First-principles data

Task: estimate the DFT-r2SCAN result for PbSnTe₂ [#166].
Answer: lowest antisite pair formation energy 0.01 eV

Q: What does DFT-r2SCAN give for KNbO3 [Amm2]?
A: The lowest antisite pair formation energy is 5.57 eV.

Q: What does DFT-r2SCAN give for Fe₄Zn [#69]?
A: The lowest antisite pair formation energy is 0.31 eV.

Q: What does DFT-r2SCAN give for Y2AlTe [Cmcm]?
A: The lowest antisite pair formation energy is 1.38 eV.

Q: What does r2SCAN+U give for Ni₂V₂O₇ [#14]?
A: The lowest antisite pair formation energy is 2.78 eV.

Q: What does DFT-r2SCAN give for Mn₂Ga₅ [#127]?
A: The lowest antisite pair formation energy is 1.65 eV.

Q: What does DFT-r2SCAN give for KLaO₂ [#166]?
A: The lowest antisite pair formation energy is 1.49 eV.

Task: estimate the DFT-r2SCAN result for SrCaAuN [#63].
Answer: lowest antisite pair formation energy 0.43 eV

Task: estimate the DFT-r2SCAN result for Tc3Si [Immm].
Answer: lowest antisite pair formation energy 0.64 eV

Task: estimate the DFT-r2SCAN result for pyrochlore La₂Ti₂O₇ (elements: metals).
Answer: lowest antisite pair formation energy 1.86 eV

Task: estimate the DFT-r2SCAN result for FeCo₅ [#123] (elements: metals).
Answer: lowest antisite pair formation energy 0.02 eV

Task: estimate the DFT-r2SCAN result for MgPt₇ [#225].
Answer: lowest antisite pair formation energy 0.82 eV

Q: What does DFT-r2SCAN give for Rh₂Zn₂B [#63] (remark: another defect is cheaper)?
A: The lowest antisite pair formation energy is 1.35 eV.

Task: estimate the DFT-r2SCAN result for Sc₄NiCu [#216].
Answer: lowest antisite pair formation energy 0.14 eV

Q: What does DFT-r2SCAN give for RuAl2 [I4/mmm]?
A: The lowest antisite pair formation energy is 3.38 eV.

Q: What does DFT-r2SCAN give for Hf₂Ni [#12]?
A: The lowest antisite pair formation energy is 1.55 eV.

Task: estimate the DFT-r2SCAN result for Rh7In [Fm-3m].
Answer: lowest antisite pair formation energy 0.40 eV

Task: estimate the DFT-r2SCAN result for Zr4Ga3C6 [P63/mmc].
Answer: lowest antisite pair formation energy 3.17 eV

Q: What does DFT-r2SCAN give for W₂MnB₂ [#127]?
A: The lowest antisite pair formation energy is 1.34 eV.

Q: What does DFT-HSE06 give for chalcopyrite ZnSiP₂?
A: The lowest antisite pair formation energy is 1.44 eV.

Q: What does r2SCAN+rVV10 give for chalcopyrite ZnGeP₂?
A: The lowest antisite pair formation energy is 1.07 eV.

Q: What does DFT-r2SCAN give for Ba₂ZnN₂ [#139]?
A: The lowest antisite pair formation energy is 3.07 eV.

Q: What does DFT-r2SCAN give for FeSi-type RuSi [P213]?
A: The lowest antisite pair formation energy is 2.69 eV.

Task: estimate the r2SCAN+rVV10 result for Cu₂HgSnTe₂S₂ [#1] (elements: metals).
Answer: lowest antisite pair formation energy 0.13 eV

Task: estimate the DFT-r2SCAN result for CsNaS [P4/nmm].
Answer: lowest antisite pair formation energy 1.87 eV

Task: estimate the DFT-r2SCAN result for LiTbSe₂ [#166].
Answer: lowest antisite pair formation energy 0.71 eV

Q: What does DFT-r2SCAN give for hexagonal LiZnSb [P63mc] (remark: another defect is cheaper)?
A: The lowest antisite pair formation energy is 1.31 eV.

Q: What does DFT-r2SCAN give for Y₃Ru₂Au [#123]?
A: The lowest antisite pair formation energy is 0.55 eV.

Q: What does DFT-r2SCAN give for Cd2ZnTe3 [Cc]?
A: The lowest antisite pair formation energy is 0.05 eV.

Task: estimate the DFT-r2SCAN result for CuIn₂PSe₂ [#119].
Answer: lowest antisite pair formation energy 0.36 eV

Task: estimate the DFT-r2SCAN result for B2 RuGa [#221].
Answer: lowest antisite pair formation energy 1.49 eV

Task: estimate the DFT-r2SCAN result for ZrNi₄In [#216].
Answer: lowest antisite pair formation energy 1.10 eV